Simulation summary

3C-silicon carbide in F-43m, beryllium incorporated on the silicon sublattice (BeSi), 3C polytype, charge 0, spin 1, about C2v symmetry | r2SCAN on HSE06 geometries | net spin magnetization summed over all Be sites: 0.11 electrons | net spin magnetization summed over all C sites: 1.81 electrons | net spin magnetization summed over all Si sites: 0.07 electrons
β-Ga2O3 in C2/m, Be on Ga's site next to Ca on Ga's site, charge -1, spin 1/2, on the Ga site with 4 O at a mean 1.84 Å and the Ga site with 6 O at a mean 2.00 Å, about C1 symmetry | r2SCAN on HSE06 geometries | net spin magnetization summed over all Be sites: -0.01 electrons | net spin magnetization summed over all Ca sites: 0.00 electrons | net spin magnetization summed over all Ga sites: -0.01 electrons | net spin magnetization summed over all O sites: 1.02 electrons